Calculated properties

## silylation channel of the gas-phase SiCl(CH3)3 + SiH4 reaction leading to CH3Si(CH3)2SiH3 + HCl
transition-state theory with Eckart tunneling on PW6B95-D3(BJ)//ωB97X-D3(BJ) results
remark: not checked against measurements
log₁₀[k∞(100 °C)/(cm³ molec⁻¹ s⁻¹)]: -45.9
log₁₀[k∞(200 °C)/(cm³ molec⁻¹ s⁻¹)]: -38.8
log₁₀[k∞(300 °C)/(cm³ molec⁻¹ s⁻¹)]: -34.2
log₁₀[k∞(400 °C)/(cm³ molec⁻¹ s⁻¹)]: -30.9

## TiN(100) (clean surface), C atom (in C3H8N; bonded to 3 H and C) of the adsorbed product of the step Hf(NEtMe)4 → Hf(NEtMe)3* + NEtMe*, θ = 0.86 nm⁻²
r2SCAN ΔSCF on r2SCAN+rVV10 geometries results
remark: not checked against measurements; the product may have lower forms; the hole is probably overscreened in this small cell
core-level C 1s binding-energy shift (relative to C bonded to 3 H and C in gaseous Hf(NEtMe)4, after adding the adsorbate-free surface's work function): -1.53 eV
final-state (screening) part of the C 1s shift (relative to C bonded to 3 H and C in gaseous Hf(NEtMe)4, after adding the adsorbate-free surface's work function): -1.99 eV

## MgZn2-type KAg2, DFT-r2SCAN optimised crystal structure
r2SCAN + Boltzmann transport with a constant relaxation time results
remark: this method missed its lab check on Hall coefficients for a constant mean free path
ordinary Hall coefficient for B ∥ a and ωcτ ≪ 1 at 295 K (RH < 0 for electrons): -1.43 ×10⁻¹⁰ m³/C
ordinary Hall resistivity per unit field ρH/B at 295 K for weak B along c (negative for electron-like conduction): -2.71 ×10⁻¹⁰ m³/C
direction-averaged initial slope dρ_H/dB of the ordinary Hall resistivity at 295 K (negative if electron-like): -1.85 ×10⁻¹⁰ m³/C

## CHCHCHCCHC/Rh(111)
rev-vdW-DF2 results
shortest C-Rh distance (adsorbate C, surface Rh): 1.96 Å
max. C-C bond length (adsorbate): 1.46 Å

## Ru(acac)3 adsorbed on O-precovered Ru(0001) (5.0 O/nm²), 1.59 nm² cell, acac: acetylacetonate
optB88-vdW//rev-vdW-DF2 results
remark: the same calculation in rev-vdW-DF2 missed its lab check on clean surfaces
adsorption energy ΔE_ads (exothermic negative): -2.53 eV
change in E_ads with respect to the pristine surface (positive = less strongly bound): 0.55 eV

## platinum (space group No. 225), γ-line for a rigid shift of 1/2[1-10] on the (111) plane
r²SCAN results
remark: not checked against measurements
unstable SFE with both in-plane and out-of-plane relaxation: 336 mJ/m²
fractional slip displacement at the energy maximum, with lateral as well as normal relaxation: 0.53

## the aqueous cleavage of the Si-N bond of Si(NH2)3-NHSi(NH2)3 (a cluster model of silicon nitride) by HF with H3O⁺, 3 further explicit waters, etchant at 1 mol/L, its parts already together, associative path
LC-ωPBE-D3(BJ)/SMD//B3LYP-D4 results
remark: this method missed its lab check
Int3 adduct free energy vs. free reactants (25 °C): -107.1 kJ/mol
Gibbs free energy of the fourth transition state (H transfer) relative to the separated reactants at 25 °C: -104.3 kJ/mol
free energy of the adduct INT4 relative to the isolated reactants at 25 °C: -132.1 kJ/mol
G_rel (TS5, H transfer, 25 °C, zero at separated reactants): -129.6 kJ/mol
relative Gibbs energy of intermediate 5 (adduct, 25 °C, separated reactants = 0): -169.0 kJ/mol
relative free energy ΔG of the adduct intermediate Int6 at 25 °C with the separated reactants taken as zero: -133.9 kJ/mol

## Cr_W in free-standing monolayer 2H-WS2
HSE06 results
remark: such values missed their lab check
charge-state transition level (+/0) referenced to the VBM: -0.18 eV
charge-state transition level (+/0) under the CBM: 2.54 eV
vacuum-aligned ε(+1/0): -6.30 eV
charge-state transition level (0/-) referenced to the VBM: 1.79 eV
charge-state transition level (0/-) under the CBM: 0.58 eV
vacuum-aligned ε(0/-1): -4.33 eV

## amorphous In-Ga-O with In:Ga = 1:1, In atom (neighbours O at 2.01, 2.06, 2.09, 2.27 and 2.54 Å; nearest metal Ga at 3.30 Å; 3.92 Å from the defect) at an O vacancy holding one H (charge 0; as H on metal; the missing O was bonded to 1 In and 2 Ga; nearest metals In at 1.6 Å, Ga at 2.0 Å, Ga at 2.7 Å, Ga at 3.5 Å and In at 3.7 Å)
HSE06 on r2SCAN geometries results
remark: a learned potential made the glass; this form is never the stable one in HSE06
integrated s spin density within the atom's PAW sphere: 0.002 electrons
p-electron spin moment of the atom within its PAW sphere: 0.001 electrons
net spin of d character in the atom's projector augmented-wave sphere: 0.001 electrons

## Cu (space group Fm-3m), free-standing 1.14 nm thick (110) film, 9 atomic layers, 300 K, current along [1-10]
PBEsol on rescaled r2SCAN geometries results
remark: not checked against measurements
ballistic Landauer conductance per width: 17.3 G₀/nm
ballistic conductance per unit cross-sectional area: 1.18 ×10¹⁵ S/m²
Sharvin conductance per unit area relative to the bulk value: 0.998
CRTA conductivity divided by the bulk value at identical τ: 0.978

## alpha-Al2O3 (space group R-3c), Au on Al's site, in its lowest form at each charge
DD-r2SCAN results
remark: the supercell may bias an open shell's anisotropy; not checked against measurements
dE_f/dε for biaxial strain in the (001) plane, tension positive, q = 0: -307 meV/%
slope of defect formation energy vs. axial tensile strain, uniaxial stress in the [100] direction, q = 0: -108 meV/%

## Si2N2O (space group Cmc21), C on N's site, charge 0, spin 1/2, about C1 symmetry
HSE06 results
spin population summed over all C atoms: 0.80 electrons
spin population summed over all N atoms: 0.08 electrons
spin population summed over all O atoms: 0.06 electrons
spin population summed over all Si atoms: 0.06 electrons

## reaction [Ga(H2O)6]³⁺ + C7H6N2 ⇌ [Ga(C7H6N2)(H2O)5]³⁺ + H2O in aqueous solution, ligand, in any protonation state: benzimidazole
ωB97M-V/SMD//B3LYP-D4 with no outer waters results
remark: this method missed its lab check; the method's mean absolute error on like measurements is 8.1 log units
binding constant expressed as log10 K at 25 °C: 5.3
standard-state reaction Gibbs free energy (25 °C): -30.0 kJ/mol

## amorphous In-Zn-O with In:Zn = 1:3, In atom (bonded to 5 O; to 6 O without the defect; 2.66 Å from the defect) at an O vacancy (charge 0; the missing O was bonded to 3 In and 1 Zn; nearest metals In at 2.0 Å, In at 2.0 Å, In at 2.7 Å, Zn at 2.7 Å and Zn at 2.9 Å)
HSE06 on r2SCAN geometries results
remark: such values missed their lab check, which had only other elements; a learned potential made the glass; it may ionize in a larger cell
indium-115 quadrupolar coupling C_Q: 260 MHz

## amorphous SiO2 with 4.1 OH per nm², band of the O-H stretch of hydrogen-bonded OH bonded to Si (the lower in wavenumber of 2 such; one mode per cell) at the reacting site after the step O-SiHCl2* + H2O → O-SiHCl(OH)* + HCl (earlier: SiHCl3 binds at O-H and loses Cl as HCl), 1.5 nm² cell
r2SCAN+rVV10 results
remark: such values missed their lab check in r2SCAN+rVV10; one small patch, and a learned potential made the glass; the product may have lower forms
harmonic vibrational wavenumber ν̃: 3212 1/cm
vibrational wavenumber in the harmonic approximation with hydrogen exchanged for deuterium: 2345 1/cm

## amorphous In-Ga-O with In:Ga = 1:5, Ga atom (bonded to 5 O; 3.70 Å from the defect) at an O vacancy holding two H (charge +2; as one H on metal and a hydroxyl; the missing O was bonded to 3 Ga; nearest metals Ga at 2.0 Å, Ga at 2.2 Å, Ga at 2.6 Å, Ga at 3.2 Å and Ga at 3.4 Å)
r²SCAN results
remark: such values missed their lab check; a learned potential made the glass
⁷¹Ga quadrupolar coupling constant C_Q: 20.1 MHz
asymmetry ηQ of the quadrupole coupling tensor: 0.88